Calculated properties

Ni$_{4}$AlGe$_{3}$ (100) [Cm, No. 8], spin polarization neglected by r2SCAN meta-GGA => surface energy 1.26 J/m²
Ti5Sn3 [P63/mcm], (0001) surface by r2SCAN meta-GGA => surface energy 1.51 J/m²
MgAu$_{2}$Ga (10$\bar{1}$3) [P6$_{3}$/mmc, No. 194] by r²SCAN+rVV10 => surface energy 1.23 J/m²
SrInGeH (01$\bar{1}$1) [P3m1, No. 156] by r²SCAN+rVV10 (remark: may be polar) => surface energy 0.96 J/m²
Sc$_{2}$Co (001) [I4/mmm, No. 139], spin polarization neglected by r2SCAN meta-GGA => surface energy 0.97 J/m²
Ti5Bi [P21/m], (10-1) surface by r²SCAN+rVV10 => surface energy 1.60 J/m²
Er2FeGa8 [P4/mmm], (112) surface by r2SCAN meta-GGA => surface energy 1.16 J/m²
Bi3InO6 [Cmc21], (010) surface by r2SCAN meta-GGA => surface energy 0.47 J/m²
Sr$_{3}$CdO (201) [P4/mmm, No. 123] by r²SCAN+rVV10 => surface energy 0.71 J/m²
Ag2CdSiO4 [I-4], (112) surface by r2SCAN meta-GGA => surface energy 0.80 J/m²
HfAu$_{2}$ (110) [Immm, No. 71] by r2SCAN meta-GGA => surface energy 1.20 J/m²
Nb2Al3 [Fdd2], (101) surface by r2SCAN meta-GGA => surface energy 1.84 J/m²